crystal	space group	case	theory	remark	result
amorphous gallium zinc oxide with an atomic Ga:Zn ratio of 1:5	-	O atom (of a hydroxyl; neighbours Zn at 1.95 Å (which has 4 O), Zn at 2.00 Å (4 O); H at 0.983 Å; 0.98 Å from the defect) at interstitial H (charge +1; as a hydroxyl; nearest metals Zn at 2.4 Å, Zn at 2.6 Å, Zn at 3.1 Å, Ga at 3.1 Å and Zn at 3.1 Å), 1 eV broadening, energy scale calibrated to ZnO's measured peak	r2SCAN with half a core hole	such values missed their lab check; a learned potential made the glass	onset of the O K-edge absorption (where the cross-section reaches 0.25 Mb) 533.32 eV; centroid of the O K-edge absorption (over 528 to 548 eV) 539.89 eV; peak energy of the O K-edge absorption (1st of 2 peaks) 536.9 eV; peak energy of the O K-edge absorption (2nd of 2 peaks) 539.4 eV
H_i in a-In-Ga-Mg-O (In:Ga:Mg = 1:1:1)	-	154-atom sample no. 2	HSE06 (relaxed in HSE06)	a learned potential made the glass; not checked against measurements; the RPA puts such levels lower in energy	transition level below conduction band (+1/-1, between each charge's most stable site, counting only the hydride at -1) -0.46 eV; transition level below conduction band (+1/-1, between each charge's most stable site) -0.12 eV
(Na, Nb) co-substituted perovskite CaTiO3 (2 Na on Ca sites and 2 Nb on Ti sites per 8 formula units)	-	one quasi-random cell, stress-free, space group P1, pseudocubic axes a ≤ b ≤ c	PBEsol	not checked against measurements; the perovskite cell's tilts and polarity may come from its cation order	mean bond angle at the anions that join octahedra 153.9 degrees; largest deviation of a cell angle from 90° 1.1 degrees
vanadium-doped TiO2 (anatase) with titanium vacancies (Ti sites per 16 f.u.: 4 substituted, 1 empty)	-	lowest arrangement found, stress-free, space group C2, the ideal anatase cell's axes a ≤ b	LDA	not checked against measurements	lattice constant a 3.731 Å; lattice constant b 3.731 Å; lattice constant c 9.312 Å; volume per formula unit 32.41 Å³; largest deviation of a cell angle from 90° 0.4 degrees
OH- and H-passivated Si(100)-2×1 (one of each per dimer, OH lining one side of the row and H the other)	-	C atom (in a molecule with no bond to the surface; bonded to 3 H and C; one of 2 alike) of intact adsorbed acetone, coverage 0.85 per nm²	r2SCAN ΔSCF on r2SCAN+rVV10 geometries	the surface is metastable, as it has a lower form; at best metastable, as a reacted form is lower	core-level C 1s binding energy (from the vacuum level of the adsorbate-free surface, calibrated to one measured line) 290.84 eV
amorphous In-Ga-Zn oxide (In:Ga:Zn = 4:1:1)	-	O atom (bonded to 3 In and 1 Zn; 3.05 Å from the defect) at an O vacancy with one H 4.1 Å away (charge -1; as H on metal; the missing O was bonded to 3 In and 1 Ga; the metals nearest to the vacant site are In at 1.6 Å, In at 1.7 Å, In at 2.5 Å, In at 3.3 Å and In at 3.4 Å)	r2SCAN	not checked against measurements; a learned potential made the glass; it may ionize in a larger cell; metals trap two of the electrons, and in HSE06 such forms are almost never as stable as charge +1; without the cell's charged background, about 0.2 eV higher per unit of positive charge; with the core hole its sign may differ	initial-state O 1s binding-energy shift (relative to its element's mean in the defect-free film) -0.17 eV; initial-state O 1s binding-energy shift (relative to the same atom without the defect) -0.32 eV
bilayer of ZrSSe (S-Zr-Se from the bottom) on SnSe2 in AbC BaC stacking	-	sites lettered from the bottom, anions in capitals, strained to a common lattice	HSE06 on r2SCAN+rVV10 geometries	not checked against measurements	calculated band gap 1.41 eV
MgO (magnesium oxide)	Fm-3m, No. 225	Li atom occupying a Mg lattice site adjacent to an Al atom occupying a Mg lattice site (Li_{Mg}–Al_{Mg}), in its lowest form at each charge	HSEsol	the supercell may bias an open shell's anisotropy; not checked against measurements	lowest principal value of the elastic dipole (positive if it expands the crystal) (charge +1, Fermi level at the valence band top) -4.7 eV; middle principal value of the elastic dipole (positive if it expands the crystal) (charge +1, Fermi level at the valence band top) -4.5 eV; highest principal value of the elastic dipole (positive if it expands the crystal) (charge +1, Fermi level at the valence band top) -2.3 eV
interstitially incorporated K in amorphous Ti35Al15N50	-	relaxed from the largest voids, mean over sites	RPBE on r2SCAN geometries	the same calculation in r2SCAN missed its lab check; a learned potential made the glass; single hops understate the barrier to diffusion	barrier of the easiest single hop 1.87 eV; solution energy at the easiest hop's saddle (against bulk K) 4.37 eV
CoSi	P213	randomly placed Co atoms on Si sites, 3.1 per 100 lattice sites, or 6% of the Si sites, begun with parallel moments	PBEsol	-	shortest distance from Si to the nearest Si 2.61 Å; shortest distance from Si to the nearest Co 2.21 Å; shortest distance from Co to the nearest Co 2.33 Å
RhSi (rhodium silicide)	P2_13, No. 198	B20 structure, in tension along [110], other stresses relaxed	r2SCAN	not checked against measurements	engineering tensile strain at the peak stress 11.1 %
monolayer SnSiSeTe in the SnS structure (Si, Te above, Sn, Se below)	-	relaxed from a polar start	r2SCAN+rVV10	not checked against measurements; another form is lower than the polar one	lattice constant along the armchair axis 4.471 Å; lattice constant along the zigzag axis 4.108 Å; thickness between its outer atomic planes 2.86 Å; polar displacement of the metals along the armchair axis 0.386 Å; electrostatic potential step (vacuum above minus below) -0.592 V